DFT results

compound; space group; system; functional; remark; result
tetragonal uranium dibismuthide; No. 129; -; MACE-MPA-0 (machine-learned potential); not the ground state; "single-crystal elastic constant C44 18.21 GPa; Poisson's ratio νH in the Hill approximation 0.300"
tetragonal Ba3YZn4; No. 123; -; AM05; doubtful: it includes the strain energy of another functional's geometry; formation enthalpy -0.13 eV per atom
orthorhombic nickel monosilicide; No. 59; -; optPBE-vdW; -; "density of states N(E) averaged over approximately EF ± 0.2 eV 0.305 states/eV per atom; Fermi velocity averaged over the Fermi surface 5.756 10⁵ m/s"
MgGa2HfO6; R3; +3% uniaxial strain along [0001]; DFT-PBEsol; -; "E_strain 6.176 meV/atom; σ (uniaxial, tension positive) 6.492 GPa"